{"formula": "ScPd₅In₂", "sg": "I4/mmm, No. 139", "case": "neutral nitrogen at an interstitial site, vs. pure elements, 32 atoms/cell", "xc": "SCAN+rVV10", "remark": "doubtful: it includes the strain energy of another functional's geometry", "ΔEf [eV]": 0.72}
{"formula": "IrPt7", "sg": "Fm-3m", "case": "neutral Pt vacancy (next to 12 Pt), 32-atom cell, Pt-rich", "xc": "OFR2", "remark": "doubtful: it includes the strain energy of another functional's geometry", "ΔEf [eV]": 0.59}
{"formula": "AgSbSe₃", "sg": "C2/m, No. 12", "case": "neutral antimony-site vacancy, vs. pure elements, 30 atoms/cell", "xc": "r²SCAN", "ΔEf [eV]": 1.76}
{"formula": "MoCo3Si5", "sg": "I-4m2", "case": "neutral Si-on-Co antisite (next to 8 Si), 36-atom cell, from the pure elements", "xc": "r²SCAN", "ΔEf [eV]": 2.52}
{"formula": "TiTaW₂", "sg": "P4mm, No. 99", "case": "neutral titanium-site vacancy, vs. pure elements, 32 atoms/cell", "xc": "PET-OMat-S (machine-learned potential)", "ΔEf [eV]": 3.51}
{"formula": "Zr₅Sb₃", "sg": "P6₃/mcm, No. 193", "case": "neutral antimony interstitial, in the antimony-rich limit, using a cell of 48 atoms", "xc": "r²SCAN", "ΔEf [eV]": -1.67}
{"formula": "Ti₃CN₂", "sg": "P4/nmm, No. 129", "case": "neutral carbon-site vacancy, vs. pure elements, 48 atoms/cell", "xc": "HSE", "remark": "doubtful: it includes the strain energy of another functional's geometry", "ΔEf [eV]": 1.20}
{"formula": "La₂PtZn₃Ga₄", "sg": "P-4m2, No. 115", "case": "neutral antisite zinc on the lanthanum sublattice, vs. pure elements, 30 atoms/cell", "xc": "PET-MAD-S 1.6 (machine-learned potential)", "ΔEf [eV]": 3.69}
{"formula": "HfTi₅C₃", "sg": "C2/m, No. 12", "case": "neutral carbon-site vacancy (site 4 of 4), vs. pure elements, 36 atoms/cell", "xc": "r2SCAN+SOC", "remark": "doubtful: it includes the strain energy of another functional's geometry", "ΔEf [eV]": 2.80}
{"formula": "La2ScTe2S2", "sg": "I4/mmm", "case": "neutral Te-on-S antisite, 35-atom cell, from the pure elements", "xc": "r2SCAN+SOC", "remark": "doubtful: it includes the strain energy of another functional's geometry", "ΔEf [eV]": 2.62}
{"formula": "chalcopyrite CuTlS2", "sg": "I-42d", "case": "neutral S vacancy, 32-atom cell, from the pure elements", "xc": "PBEsol+D3", "remark": "doubtful: it includes the strain energy of another functional's geometry", "ΔEf [eV]": 1.55}
{"formula": "Al4HfZr2C6", "sg": "R-3m", "case": "neutral Zr interstitial, 52-atom cell, from the pure elements", "xc": "r²SCAN", "ΔEf [eV]": 1.54}